formula  space group  case  functional  remark  result
TaSi2  P6222, #180  substitutional Ta on the Si sublattice paired with a single Si vacancy  PBEsol + transition-state theory with r2SCAN vibrations  the same calculation in r2SCAN missed its lab check on diffusion in compounds  log10 D_d ∥ c (defect diffusivity in cm²/s, T = 300 °C) -16.9
HfSi2  Cmcm, #63  Si vacancy  RPBE + transition-state theory with r2SCAN vibrations  the same calculation in r2SCAN missed its lab check on diffusion in compounds  log10(D_defect,a / cm² s⁻¹) at 300 °C -13.2
Sc adatom on Al/Sc-terminated C15 Al2Sc(110)  -  ideal cut, lowest-energy termination  r2SCAN + transition-state theory with r2SCAN vibrations  this method missed its lab check on pure metals' adatoms; its lowest form is Sc on Al's site plus Al adatom; a lower path may exist; no saddle was resolved above the path's highest minimum; the saddle point is unconfirmed; uses lower magnetic states in which it wasn't relaxed; this ideal face wouldn't be stable in equilibrium  base-10 logarithm of the defect diffusion coefficient (cm²/s) across [-110] at 300 °C -19.8; base-10 logarithm of the surface mass-transport coefficient δD in cm³ s⁻¹ across [-110] at 100 °C, stoichiometric material -45.1; base-10 logarithm of the surface mass-transport coefficient δD in cm³ s⁻¹ across [-110] at 300 °C, stoichiometric material -32.3; base-10 logarithm of the surface mass-transport coefficient δD in cm³ s⁻¹ across [-110] at 400 °C, stoichiometric material -28.7
single Al adatom on the fcc Al (210) surface  -  ideal cut  PBEsol + transition-state theory with r2SCAN vibrations  the same calculation in r2SCAN missed its lab check; this ideal face wouldn't be stable in equilibrium  log10 D_defect (cm²/s) at 300 °C, ∥ [001] -6.9
single copper atom adsorbed on the Al-terminated (11-1) facet of C2/m-structured CuAl  -  top atoms shifted to the lowest form found in the cut's own cell, cell with β = 125°  r2SCAN + transition-state theory with r2SCAN vibrations  this method missed its lab check on pure metals' adatoms; its lowest form is Cu on Al's site plus Al adatom; a lower form of the defect may exist; this form of the face wouldn't be stable in equilibrium; the path runs obliquely to this direction  log10 D_defect (cm²/s) at 300 °C, ∥ [1-10] -7.8; log10 of the surface mass-transport diffusivity δD (cm³/s) at 100 °C along [1-10], stoichiometric crystal -26.1; log10 of the surface mass-transport diffusivity δD (cm³/s) at 300 °C along [1-10], stoichiometric crystal -20.5; log10 of the surface mass-transport diffusivity δD (cm³/s) at 400 °C along [1-10], stoichiometric crystal -19.0
Al5W  P6322, #182  substitutional W on the Al sublattice paired with a single Al vacancy  PBEsol + transition-state theory with r2SCAN vibrations  the same calculation in r2SCAN missed its lab check on diffusion in compounds; a lower path may exist  lg D of the defect itself, ⊥ c, 300 °C, D in cm² s⁻¹ -19.0
Al adatom on Al/Cu-terminated D513 Cu2Al3(11-20)  -  ideal cut  PBEsol + transition-state theory with r2SCAN vibrations  the same calculation in r2SCAN missed its lab check on pure metals' adatoms; this ideal face wouldn't be stable in equilibrium  base-10 logarithm of the defect diffusion coefficient (cm²/s) across [001] at 300 °C -12.5
the Ru adatom on Ru/Si-terminated Pnma Ru2Si(010)  -  ideal cut  PBEsol + transition-state theory with r2SCAN vibrations  the same calculation in r2SCAN missed its lab check on pure metals' adatoms; its lowest form is Ru on Si's site plus Si adatom; this ideal face wouldn't be stable in equilibrium  base-10 logarithm of the defect diffusion coefficient (cm²/s) across [100] at 300 °C -9.7; base-10 logarithm of the surface mass-transport coefficient δD in cm³ s⁻¹ across [100] at 100 °C, stoichiometric material -39.5; base-10 logarithm of the surface mass-transport coefficient δD in cm³ s⁻¹ across [100] at 300 °C, stoichiometric material -28.7; base-10 logarithm of the surface mass-transport coefficient δD in cm³ s⁻¹ across [100] at 400 °C, stoichiometric material -25.7
Si vacancy on Si-terminated fluorite CoSi2(111)  -  ideal cut, lowest-energy termination  PBEsol + transition-state theory with r2SCAN vibrations  the same calculation in r2SCAN missed its lab check on pure metals' adatoms; the vibrations may not be converged with the k-points; the vibrations' electronic state is unsure; this ideal face wouldn't be stable in equilibrium  log10 of the defect diffusivity in cm²/s at 300 °C -11.8; log10 of the surface mass-transport diffusivity δD (cm³/s) at 100 °C, stoichiometric crystal -45.0; log10 of the surface mass-transport diffusivity δD (cm³/s) at 300 °C, stoichiometric crystal -32.9; log10 of the surface mass-transport diffusivity δD (cm³/s) at 400 °C, stoichiometric crystal -29.5
TiSi2  Cmcm, #63  V_Ti-V_Si divacancy  PBEsol + transition-state theory with r2SCAN vibrations  the same calculation in r2SCAN missed its lab check on diffusion in compounds; a lower path may exist  log10 D_d ∥ c (defect diffusivity in cm²/s, T = 300 °C) -20.2
Al vacancy on Al-terminated L12 Al3Sc(110)  -  ideal cut, lowest-energy termination  r2SCAN + transition-state theory with r2SCAN vibrations  this method missed its lab check on pure metals' adatoms  log10 D_defect (cm²/s) at 300 °C, ∥ [001] -8.7; log10 of the surface mass-transport diffusivity δD (cm³/s) at 100 °C along [001], stoichiometric crystal -26.0; log10 of the surface mass-transport diffusivity δD (cm³/s) at 300 °C along [001], stoichiometric crystal -20.2; log10 of the surface mass-transport diffusivity δD (cm³/s) at 400 °C along [001], stoichiometric crystal -18.6
HfAl  Cmcm, #63  V_Hf-V_Al divacancy  RPBE + transition-state theory with r2SCAN vibrations  the same calculation in r2SCAN missed its lab check on diffusion in compounds; a lower path may exist  log10 D_d ∥ c (defect diffusivity in cm²/s, T = 300 °C) -8.5
Al4Ca  I4/mmm, #139  substitutional Ca on the Al sublattice paired with a single Al vacancy  r2SCAN + transition-state theory with r2SCAN vibrations  this method missed its lab check on diffusion in compounds  log10 D_d ∥ c (defect diffusivity in cm²/s, T = 300 °C) -20.2
the Ir adatom on fcc Ir(331)  -  ideal cut  PBEsol + transition-state theory with r2SCAN vibrations  the same calculation in r2SCAN missed its lab check  log10 D_defect (cm²/s) at 300 °C, ∥ [-110] -13.4; log10 surface mass diffusivity δD [cm³/s], [-110] direction, 100 °C -37.6; log10 surface mass diffusivity δD [cm³/s], [-110] direction, 300 °C -28.1; log10 surface mass diffusivity δD [cm³/s], [-110] direction, 400 °C -25.4
Al vacancy on Al-terminated D513 Ni2Al3(0001)  -  ideal cut, lowest-energy termination  PBEsol + transition-state theory with r2SCAN vibrations  the same calculation in r2SCAN missed its lab check on pure metals' adatoms; this ideal face wouldn't be stable in equilibrium  log10 of the defect diffusivity in cm²/s at 300 °C -10.4; log10 of the surface mass-transport diffusivity δD (cm³/s) at 100 °C, stoichiometric crystal -44.4; log10 of the surface mass-transport diffusivity δD (cm³/s) at 300 °C, stoichiometric crystal -31.3; log10 of the surface mass-transport diffusivity δD (cm³/s) at 400 °C, stoichiometric crystal -27.7
Al3Y  P63/mmc, #194  Y vacancy  r2SCAN + transition-state theory with r2SCAN vibrations  this method missed its lab check on diffusion in compounds; a lower path may exist; an unusually large prefactor, for which the harmonic approximation is untested  lg D of the defect itself, ⊥ c, 300 °C, D in cm² s⁻¹ -31.4
Mo5Si3  I4/mcm, #140  Mo vacancy  PBEsol + transition-state theory with r2SCAN vibrations  the same calculation in r2SCAN missed its lab check on diffusion in compounds  log10 D_d ∥ c (defect diffusivity in cm²/s, T = 300 °C) -19.0
Al2Ti  Cmmm, #65  V_Al-V_Ti divacancy, with the a axis shorter than b  RPBE + transition-state theory with r2SCAN vibrations  the same calculation in r2SCAN missed its lab check on diffusion in compounds; a lower path may exist  log10 of the defect diffusion coefficient along the b axis in cm²/s at 300 °C -14.1
Si adatom on the mixed Ru/Si-terminated RuSi(211) surface (CsCl structure)  -  ideal cut  PBEsol + transition-state theory with r2SCAN vibrations  the same calculation in r2SCAN missed its lab check on pure metals' adatoms; this ideal face wouldn't be stable in equilibrium  base-10 logarithm of the defect diffusion coefficient (cm²/s) across [01-1] at 300 °C -11.8
Pt2Si  I4/mmm  Pt vacancy  r2SCAN + transition-state theory with r2SCAN vibrations  this method missed its lab check on diffusion in compounds  lg D of the defect itself, ⊥ c, 300 °C, D in cm² s⁻¹ -13.0
YSi  Cmcm, #63  substitutional Si on the Y sublattice paired with a single Y vacancy  PBEsol + transition-state theory with r2SCAN vibrations  the same calculation in r2SCAN missed its lab check on diffusion in compounds; a lower path may exist  log10 of the defect diffusion coefficient along the b axis in cm²/s at 300 °C -16.4
ZrAl  Cmcm  Zr-Al divacancy  RPBE + transition-state theory with r2SCAN vibrations  the same calculation in r2SCAN missed its lab check on diffusion in compounds; a lower path may exist  log10 D_d ∥ c (defect diffusivity in cm²/s, T = 300 °C) -9.9
NiSi  Pnma  Si vacancy  r2SCAN + transition-state theory with r2SCAN vibrations  this method missed its lab check on diffusion in compounds  log10(D_defect,a / cm² s⁻¹) at 300 °C -14.4
Mo adatom on Mo/Si-terminated A15 Mo3Si(211)  -  ideal cut, lowest-energy termination  RPBE + transition-state theory with r2SCAN vibrations  the same calculation in r2SCAN missed its lab check on pure metals' adatoms; this ideal face wouldn't be stable in equilibrium  base-10 logarithm of the defect diffusion coefficient (cm²/s) across [01-1] at 300 °C -13.2; base-10 logarithm of the surface mass-transport coefficient δD in cm³ s⁻¹ across [01-1] at 100 °C, stoichiometric material -37.8; base-10 logarithm of the surface mass-transport coefficient δD in cm³ s⁻¹ across [01-1] at 300 °C, stoichiometric material -28.1; base-10 logarithm of the surface mass-transport coefficient δD in cm³ s⁻¹ across [01-1] at 400 °C, stoichiometric material -25.4
Zr adatom on Al-terminated D023 Al3Zr(112)  -  ideal cut, lowest-energy termination  RPBE + transition-state theory with r2SCAN vibrations  the same calculation in r2SCAN missed its lab check on pure metals' adatoms; uses lower magnetic states in which it wasn't relaxed  log10 D_defect (cm²/s) at 300 °C, ∥ [-110] -8.8; log10 of the surface mass-transport diffusivity δD (cm³/s) at 100 °C along [-110], stoichiometric crystal -42.6; log10 of the surface mass-transport diffusivity δD (cm³/s) at 300 °C along [-110], stoichiometric crystal -31.3; log10 of the surface mass-transport diffusivity δD (cm³/s) at 400 °C along [-110], stoichiometric crystal -28.2
aluminum adatom on the aluminum-terminated (112) face of D0_22-type Al3Hf  -  top atoms shifted to the lowest form found in the cut's own cell  PBEsol + transition-state theory with r2SCAN vibrations  the same calculation in r2SCAN missed its lab check on pure metals' adatoms  base-10 logarithm of the defect diffusion coefficient (cm²/s) across [11-1] at 300 °C -7.9; base-10 logarithm of the surface mass-transport coefficient δD in cm³ s⁻¹ across [11-1] at 100 °C, stoichiometric material -26.3; base-10 logarithm of the surface mass-transport coefficient δD in cm³ s⁻¹ across [11-1] at 300 °C, stoichiometric material -20.2; base-10 logarithm of the surface mass-transport coefficient δD in cm³ s⁻¹ across [11-1] at 400 °C, stoichiometric material -18.5
Rh vacancy on Si-terminated B20 RhSi(111)  -  ideal cut, lowest-energy termination  r2SCAN + transition-state theory with r2SCAN vibrations  this method missed its lab check on pure metals' adatoms; a lower path may exist; this ideal face wouldn't be stable in equilibrium  log10 of the defect diffusivity in cm²/s at 300 °C -18.5; log10 of the surface mass-transport diffusivity δD (cm³/s) at 100 °C, stoichiometric crystal -57.7; log10 of the surface mass-transport diffusivity δD (cm³/s) at 300 °C, stoichiometric crystal -39.8; log10 of the surface mass-transport diffusivity δD (cm³/s) at 400 °C, stoichiometric crystal -34.9
vacant Pd site on the Pd/Si-terminated (11-21) facet of Pd2Si (structure type Fe2P)  -  top atoms shifted to the lowest form found in the cut's own cell  RPBE + transition-state theory with r2SCAN vibrations  the same calculation in r2SCAN missed its lab check on pure metals' adatoms; the vibrations may not be converged with the k-points; the crystal distorts easily, so it may depend on the cell; may be far off, as the crystal is nearly unstable; the path runs obliquely to this direction  base-10 logarithm of the defect diffusion coefficient (cm²/s) across [11-2] at 300 °C -10.5; base-10 logarithm of the surface mass-transport coefficient δD in cm³ s⁻¹ across [11-2] at 100 °C, stoichiometric material -30.2; base-10 logarithm of the surface mass-transport coefficient δD in cm³ s⁻¹ across [11-2] at 300 °C, stoichiometric material -23.2; base-10 logarithm of the surface mass-transport coefficient δD in cm³ s⁻¹ across [11-2] at 400 °C, stoichiometric material -21.3
surface Si vacancy on Ir/Si-terminated IrSi(010) (MnP structure)  -  ideal cut  RPBE + transition-state theory with r2SCAN vibrations  the same calculation in r2SCAN missed its lab check on pure metals' adatoms; the perfect crystal would probably distort at 0 K; a lower path may exist; this ideal face wouldn't be stable in equilibrium; the crystal distorts easily, so it may depend on the cell  log10 D_defect (cm²/s) at 300 °C, ∥ [100] -12.1
Ni2Si  Pnma  Ni-Si divacancy  RPBE + transition-state theory with r2SCAN vibrations  the same calculation in r2SCAN missed its lab check on diffusion in compounds; a lower path may exist  log10 of the defect diffusion coefficient along the b axis in cm²/s at 300 °C -10.8
Rh2Si  Pnma, #62  interstitial Rh  RPBE + transition-state theory with r2SCAN vibrations  the same calculation in r2SCAN missed its lab check on diffusion in compounds  log10(D_defect,a / cm² s⁻¹) at 300 °C -6.4
Al vacancy on the Al-terminated (210) surface of CsCl-type RhAl  -  ideal cut, lowest-energy termination  r2SCAN + transition-state theory with r2SCAN vibrations  this method missed its lab check on pure metals' adatoms  log10 D_defect (cm²/s) at 300 °C, ∥ [001] -13.3; log10 of the surface mass-transport diffusivity δD (cm³/s) at 100 °C along [001], stoichiometric crystal -33.0; log10 of the surface mass-transport diffusivity δD (cm³/s) at 300 °C along [001], stoichiometric crystal -24.7; log10 of the surface mass-transport diffusivity δD (cm³/s) at 400 °C along [001], stoichiometric crystal -22.4